Simulation summary

- Y2Pd6P3 (space group No. 157), S-for-P substitution, 1/9 substitution: r2SCAN+D3(BJ)-ATM substitution energy 0.43 eV
- La3NiInS7 (space group No. 173), Cl-for-S substitution (site 1 of 3), 1/14 substitution: r2SCAN+rVV10 (remark: not the ground state; doubtful: the run may have ended in a false, metastable or unconverged electronic or spin state) substitution energy 0.22 eV